rev-vdW-DF2 predicts that SiF3* on Ir(100) has a net atoms-in-molecules (AIM) charge of the adsorbate of 0.30 e, a ΔWF on adsorption, 1.19 nm² per adsorbate of 0.52 eV and an ω_max of the adsorbate (harmonic) of 874 cm^-1.
DD-PBE0 gives a-In2O3 with interstitial O (site where the 0 charge state forms a peroxide anion, one O coordinated to three In at 2.17, 2.46 and 2.46 Å, the other to two In at 2.12 and 2.22 Å) (remark: a learned potential made the glass; not checked against measurements, and a related check on crystals missed; one site in one model; may include the glass's own relaxation; includes a lasting rearrangement of the glass) a (2-/0) transition level below the conduction band of 0.99 eV and a (2-/0) transition level above the valence band of 1.67 eV.
r2SCAN predicts that an In atom (bonded to 5 O; 3.04 Å from the defect) at interstitial H (charge -1; as H on metal; nearest metals In at 1.7 Å, Ga at 2.6 Å, In at 2.8 Å, In at 3.0 Å and In at 3.4 Å) in amorphous In-Ga-O with In:Ga = 2:1 (remark: not checked against measurements; a learned potential made the glass; usually not the lowest form at this charge; includes a lasting rearrangement of the glass; without the cell's charged background, about 0.2 eV higher per unit of positive charge; with the core hole its sign may differ) has an initial-state In 1s core-level binding energy shift relative to the In average in the defect-free film of 0.05 eV and an initial-state contribution to the In 1s binding energy shift, referenced to the same atom with no defect present of 0.00 eV.
binary-encounter-Bethe (BEB) theory on G0W0 levels//ωB97X-D3(BJ) gives gaseous Zr(NEtMe)3 (name: tris(ethylmethylamido)zirconium) (remark: not checked against measurements) a k_ion (Maxwellian electrons, kBT = 2 eV) of 3.4e-15 m³/s, a k_ion (Maxwellian electrons, kBT = 3 eV) of 1.6e-14 m³/s, a k_ion (Maxwellian electrons, kBT = 5 eV) of 7.5e-14 m³/s and a k_ion (Maxwellian electrons, kBT = 10 eV) of 3.2e-13 m³/s.
r2SCAN gives an O atom (bonded to 1 In, 1 Ga and 1 Zn; 3.25 Å from the defect) at an O vacancy (charge 0; the missing O was bonded to 3 In and 1 Zn; nearest metals In at 1.9 Å, Zn at 1.9 Å, In at 2.1 Å, In at 3.2 Å and Zn at 3.5 Å) in amorphous In-Ga-Zn oxide (In:Ga:Zn = 3:2:1) (remark: not checked against measurements; a learned potential made the glass; it may ionize in a larger cell; with the core hole its sign may differ) an initial-state O 1s core-level binding energy shift relative to the O average in the defect-free film of -0.47 eV and an initial-state contribution to the O 1s binding energy shift, referenced to the same atom with no defect present of -0.04 eV.
finite-field PBEsol gives those unreacted O-H bonds that were held in place (4 per cell) around the step O-H* + HfCp2Me2 → O-Hf(C5H5)2Me* + CH4 on hydroxylated (101) face of α-cristobalite SiO2 with 4.9 OH nm⁻² present as single silanols (1.6 nm² supercell) (remark: not checked against measurements; the product may have lower forms; each bond is taken as a local mode) a total IR int. of their str. modes (after step, out-of-plane E-field) of 25 km/mol.
r2SCAN predicts that an O atom (bonded to 3 In and 1 Zn; 2.68 Å from the defect) at an O vacancy with one H 3.7 Å away (charge +1; as H on metal; the missing O was bonded to 3 In and 1 Zn; the metals nearest to the vacant site are Zn at 1.6 Å, In at 2.1 Å, In at 2.6 Å, Zn at 3.0 Å and In at 3.0 Å) in amorphous indium gallium zinc oxide with an atomic ratio of In:Ga:Zn = 5:1:3 (remark: not checked against measurements; a learned potential made the glass; without the cell's charged background, about 0.2 eV higher per unit of positive charge; with the core hole its sign may differ) has an initial-state O 1s core-level binding energy shift relative to the O average in the defect-free film of 0.09 eV and an initial-state contribution to the O 1s binding energy shift, referenced to the same atom with no defect present of -0.07 eV.
r2SCAN predicts that ZrO2 in Pca21 (polar orthorhombic structure, axes b < c < a, in shear on (001) along [010], other stresses relaxed) has a strain along the plane normal under 9.6% shear of 0.3 %.
TASK on r²SCAN geometries predicts that heavily C-doped Si3Ge (P-4m2) with 1.56% substitution on the Ge sublattice (1.9×10²⁰ cm⁻³) (chemically ordered alloy, periodic neutral impurities, r2SCAN lattice of the undoped host, spin-orbit coupling neglected) (remark: not checked against measurements) has an energy of the conduction-band valley at fractional position 0.33 along the Γ→Z line relative to the conduction-band minimum, undoped host of 0.254 eV and a variation with doping of Ec − E_CBM for the valley at 0.33 of the way from Γ to Z of -0.009 eV.
r²SCAN+rVV10 predicts that one Pd atom on an otherwise adsorbate-free monoclinic HfO2(-111) slab (remark: this method missed its lab check on barriers) has a surface migration energy by the hopping mechanism, easiest direction of 0.632 eV.
PBEsol ΔSCF on r²SCAN+rVV10 geometries predicts that a C atom (bonded to H, 2 C and Mo; C-C 1.45 to 1.46 Å, C-Mo 2.23 Å) of intact adsorbed Mo(C6H6)2 on bare Co(0001) (coverage 1.19 per nm²) (remark: not checked against measurements; partly dissociated, with a bond stretched by over 18%) has a core-level C 1s binding-energy shift (relative to C bonded to H, 2 C and Mo in gaseous Mo(C6H6)2, after adding the adsorbate-free surface's work function) of -1.08 eV.
PBEsol on HSE06 geometries gives a vanadium-on-Hf substitution in hafnon (HfSiO4) (charge -2, spin 3/2, about C2v symmetry, nucleus: V with 6 O at 2.12 to 2.22 Å, part of the defect and with the most spin) a N↑ − N↓ in the atom's Voronoi cell of 2.643 electrons.